We ran r²SCAN on an O atom (bonded to 1 In, 1 Ga and 2 Zn; 3.73 Å from the defect) at an O vacancy with one H 3.5 Å away (charge -1; as H on metal; the missing O was bonded to 1 In, 1 Ga and 1 Zn; the metals nearest to the vacant site are Zn at 1.7 Å, In at 1.9 Å, In at 2.4 Å, Zn at 3.3 Å and In at 3.4 Å) in amorphous indium gallium zinc oxide with an atomic ratio of In:Ga:Zn = 2:1:2 (remark: not checked against measurements; a learned potential made the glass; it may ionize in a larger cell; metals trap two of the electrons, and in HSE06 such forms are almost never as stable as charge +1; without the cell's charged background, about 0.2 eV higher per unit of positive charge; with the core hole its sign may differ) and found that its O 1s binding energy shift without final-state effects, relative to the O average in the defect-free film is 0.07 eV and its initial-state O 1s core-level shift (CLS) from the same atom's binding energy in the pristine structure is -0.38 eV.
When an O atom (bonded to 2 In and 2 Zn; 3.90 Å from the defect) at interstitial H (charge -1; as H on metal; nearest metals In at 1.8 Å, Zn at 2.0 Å, Ga at 2.7 Å, In at 2.8 Å and Zn at 2.9 Å) in amorphous indium gallium zinc oxide with an atomic ratio of In:Ga:Zn = 3:1:2 is calculated with r²SCAN (remark: not checked against measurements; a learned potential made the glass; usually not the lowest form at this charge; includes a lasting rearrangement of the glass; without the cell's charged background, about 0.2 eV higher per unit of positive charge; with the core hole its sign may differ), the O 1s binding energy shift without final-state effects, relative to the O average in the defect-free film is -0.10 eV and the initial-state O 1s core-level shift (CLS) from the same atom's binding energy in the pristine structure is -0.07 eV.
We ran r²SCAN on an O atom (bonded to 1 Ga and 3 Zn; 2.80 Å from the defect) at an O vacancy with one H 2.4 Å away (charge -1; as H on metal; the missing O was bonded to 4 Zn; the metals nearest to the vacant site are Zn at 1.6 Å, Zn at 1.6 Å, Zn at 1.8 Å, Zn at 2.3 Å and Zn at 3.2 Å) in non-crystalline Ga-Zn oxide of metal composition Ga:Zn = 1:5 (remark: not checked against measurements; a learned potential made the glass; the structure isn't a minimum in HSE06; it may ionize in a larger cell; metals trap two of the electrons, and in HSE06 such forms are almost never as stable as charge +1; without the cell's charged background, about 0.2 eV higher per unit of positive charge; with the core hole its sign may differ) and found that its O 1s binding energy shift without final-state effects, relative to the O average in the defect-free film is 0.09 eV and its initial-state O 1s core-level shift (CLS) from the same atom's binding energy in the pristine structure is 0.14 eV.
When an O atom (bonded to 2 In and 2 Zn; 3.25 Å from the defect) at an O vacancy (charge +2; the missing O was bonded to 1 In, 1 Ga and 2 Zn; nearest metals Zn at 2.2 Å, Ga at 2.3 Å, Zn at 2.4 Å, In at 2.6 Å and Zn at 3.4 Å) in amorphous In-Ga-Zn oxide (In:Ga:Zn = 2:1:3) is calculated with r²SCAN (remark: not checked against measurements; a learned potential made the glass; without the cell's charged background, about 0.2 eV higher per unit of positive charge; with the core hole its sign may differ), the O 1s binding energy shift without final-state effects, relative to the O average in the defect-free film is 0.10 eV and the initial-state O 1s core-level shift (CLS) from the same atom's binding energy in the pristine structure is 0.35 eV.
We ran r²SCAN on an O atom (bonded to 2 Ga and 1 Zn; 3.12 Å from the defect) at an O vacancy holding one H (charge +1; as H on metal; the missing O was bonded to 2 Ga and 1 Zn; nearest metals Ga at 1.8 Å, Zn at 2.0 Å, Ga at 3.1 Å, Ga at 3.5 Å and Zn at 3.6 Å) in non-crystalline Ga-Zn oxide of metal composition Ga:Zn = 1:1 (remark: not checked against measurements; a learned potential made the glass; without the cell's charged background, about 0.2 eV higher per unit of positive charge; with the core hole its sign may differ) and found that its O 1s binding energy shift without final-state effects, relative to the O average in the defect-free film is 0.41 eV and its initial-state O 1s core-level shift (CLS) from the same atom's binding energy in the pristine structure is 0.15 eV.
We ran r²SCAN on an O atom (bonded to 1 In and 2 Ga; 3.29 Å from the defect) at interstitial H (charge -1; as a hydroxyl; nearest metals In at 2.6 Å, In at 2.6 Å, Ga at 2.7 Å, In at 2.7 Å and Ga at 3.0 Å) in amorphous indium gallium zinc oxide with an atomic ratio of In:Ga:Zn = 3:2:1 (remark: not checked against measurements; a learned potential made the glass; it may ionize in a larger cell; metals trap two of the electrons, and in HSE06 such forms are almost never as stable as charge +1; without the cell's charged background, about 0.2 eV higher per unit of positive charge; with the core hole its sign may differ) and found that its O 1s binding energy shift without final-state effects, relative to the O average in the defect-free film is 0.32 eV and its initial-state O 1s core-level shift (CLS) from the same atom's binding energy in the pristine structure is -0.07 eV.
We ran r²SCAN on an O atom (bonded to 1 In and 2 Ga; 2.91 Å from the defect) (the lower in shift of 2 such) at an O vacancy (charge +2; the missing O was bonded to 1 In and 2 Ga; nearest metals In at 1.9 Å, Ga at 2.0 Å, Ga at 2.6 Å, Ga at 2.7 Å and In at 3.3 Å) in non-crystalline In-Ga oxide of metal composition In:Ga = 1:5 (remark: not checked against measurements; a learned potential made the glass; includes a lasting rearrangement of the glass; without the cell's charged background, about 0.2 eV higher per unit of positive charge; with the core hole its sign may differ) and found that its O 1s binding energy shift without final-state effects, relative to the O average in the defect-free film is 0.13 eV and its initial-state O 1s core-level shift (CLS) from the same atom's binding energy in the pristine structure is 0.30 eV.
When an O atom (bonded to 3 Ga; 3.26 Å from the defect) at an O vacancy (charge 0; the missing O was bonded to 2 In, 1 Ga and 1 Zn; nearest metals Zn at 1.4 Å, In at 1.8 Å, In at 2.3 Å, Ga at 2.7 Å and Ga at 3.8 Å) in amorphous indium gallium zinc oxide with an atomic ratio of In:Ga:Zn = 2:3:1 is calculated with r²SCAN (remark: not checked against measurements; a learned potential made the glass; with the core hole its sign may differ), the O 1s binding energy shift without final-state effects, relative to the O average in the defect-free film is 0.75 eV and the initial-state O 1s core-level shift (CLS) from the same atom's binding energy in the pristine structure is 0.00 eV.
When an O atom (bonded to 3 Ga and 1 Zn; 3.91 Å from the defect) at an O vacancy (charge +2; the missing O was bonded to 1 In and 3 Ga; nearest metals Ga at 2.1 Å, Ga at 2.2 Å, Ga at 2.3 Å, In at 2.5 Å and Ga at 3.1 Å) in amorphous indium gallium zinc oxide with an atomic ratio of In:Ga:Zn = 1:4:1 is calculated with r²SCAN (remark: not checked against measurements; a learned potential made the glass; includes a lasting rearrangement of the glass; without the cell's charged background, about 0.2 eV higher per unit of positive charge; with the core hole its sign may differ), the O 1s binding energy shift without final-state effects, relative to the O average in the defect-free film is 0.84 eV and the initial-state O 1s core-level shift (CLS) from the same atom's binding energy in the pristine structure is 0.44 eV.
We ran r²SCAN on an O atom (bonded to 2 Ga and 2 Zn; 3.07 Å from the defect) at an O vacancy (charge 0; the missing O was bonded to 2 Ga and 1 Zn; nearest metals Zn at 1.3 Å, Ga at 1.6 Å, Ga at 2.8 Å, Ga at 3.2 Å and Ga at 3.5 Å) in non-crystalline Ga-Zn oxide of metal composition Ga:Zn = 2:1 (remark: not checked against measurements; a learned potential made the glass; includes a lasting rearrangement of the glass; with the core hole its sign may differ) and found that its O 1s binding energy shift without final-state effects, relative to the O average in the defect-free film is 0.47 eV and its initial-state O 1s core-level shift (CLS) from the same atom's binding energy in the pristine structure is -0.25 eV.
We ran r²SCAN on an O atom (bonded to 4 In; 2.62 Å from the defect) at an O vacancy holding one H (charge +1; as H on metal; the missing O was bonded to 4 In; nearest metals In at 2.3 Å, In at 2.4 Å, In at 2.5 Å, In at 2.5 Å and In at 3.0 Å) in In2O3 in the amorphous phase (remark: not checked against measurements; a learned potential made the glass; without the cell's charged background, about 0.2 eV higher per unit of positive charge; with the core hole its sign may differ) and found that its O 1s binding energy shift without final-state effects, relative to the O average in the defect-free film is -0.19 eV and its initial-state O 1s core-level shift (CLS) from the same atom's binding energy in the pristine structure is -0.19 eV.
We ran r²SCAN on an O atom (bonded to 3 Ga; 2.69 Å from the defect) at an O vacancy holding one H (charge +1; as H on metal; the missing O was bonded to 2 Ga and 1 Zn; nearest metals Ga at 1.8 Å, Ga at 2.2 Å, Zn at 2.4 Å, Ga at 2.9 Å and Ga at 3.1 Å) in non-crystalline Ga-Zn oxide of metal composition Ga:Zn = 5:1 (remark: not checked against measurements; a learned potential made the glass; without the cell's charged background, about 0.2 eV higher per unit of positive charge; with the core hole its sign may differ) and found that its O 1s binding energy shift without final-state effects, relative to the O average in the defect-free film is 0.29 eV and its initial-state O 1s core-level shift (CLS) from the same atom's binding energy in the pristine structure is -0.03 eV.
When an O atom (bonded to 2 In and 2 Zn; 3.20 Å from the defect) at an O vacancy with one H 4.6 Å away (charge -1; as H on metal; the missing O was bonded to 3 In and 1 Zn; the metals nearest to the vacant site are In at 1.7 Å, In at 2.3 Å, In at 2.5 Å, In at 2.5 Å and Zn at 3.5 Å) in non-crystalline In-Zn oxide of metal composition In:Zn = 1:1 is calculated with r²SCAN (remark: not checked against measurements; a learned potential made the glass; it may ionize in a larger cell; metals trap two of the electrons, and in HSE06 such forms are almost never as stable as charge +1; without the cell's charged background, about 0.2 eV higher per unit of positive charge; with the core hole its sign may differ), the O 1s binding energy shift without final-state effects, relative to the O average in the defect-free film is -0.22 eV and the initial-state O 1s core-level shift (CLS) from the same atom's binding energy in the pristine structure is -0.23 eV.
When an O atom (bonded to 3 In and 1 Zn; 2.76 Å from the defect) at an O vacancy holding one H (charge +1; as H on metal; the missing O was bonded to 3 In and 1 Zn; nearest metals Zn at 2.0 Å, In at 2.1 Å, In at 2.2 Å, In at 2.8 Å and In at 3.5 Å) in non-crystalline In-Zn oxide of metal composition In:Zn = 2:1 is calculated with r²SCAN (remark: not checked against measurements; a learned potential made the glass; without the cell's charged background, about 0.2 eV higher per unit of positive charge; with the core hole its sign may differ), the O 1s binding energy shift without final-state effects, relative to the O average in the defect-free film is 0.06 eV and the initial-state O 1s core-level shift (CLS) from the same atom's binding energy in the pristine structure is 0.17 eV.
We ran r²SCAN on an O atom (bonded to 4 Zn; 3.43 Å from the defect) at interstitial H (charge +1; as a hydroxyl; nearest metals Ga at 2.5 Å, Zn at 2.6 Å, Zn at 2.7 Å, Ga at 2.8 Å and Zn at 3.0 Å) in amorphous Ga-Zn oxide (Ga:Zn = 1:2) (remark: not checked against measurements; a learned potential made the glass; includes a lasting rearrangement of the glass; without the cell's charged background, about 0.2 eV higher per unit of positive charge; with the core hole its sign may differ) and found that its O 1s binding energy shift without final-state effects, relative to the O average in the defect-free film is 0.17 eV and its initial-state O 1s core-level shift (CLS) from the same atom's binding energy in the pristine structure is 0.10 eV.
We ran r²SCAN on an O atom (bonded to 3 In; 2.87 Å from the defect) at an O vacancy (charge +2; the missing O was bonded to 3 In and 1 Ga; nearest metals In at 2.4 Å, In at 2.5 Å, Ga at 2.6 Å, In at 2.8 Å and Zn at 3.4 Å) in amorphous indium gallium zinc oxide with an atomic ratio of In:Ga:Zn = 5:1:6 (remark: not checked against measurements; a learned potential made the glass; without the cell's charged background, about 0.2 eV higher per unit of positive charge; with the core hole its sign may differ) and found that its O 1s binding energy shift without final-state effects, relative to the O average in the defect-free film is -0.22 eV and its initial-state O 1s core-level shift (CLS) from the same atom's binding energy in the pristine structure is 0.40 eV.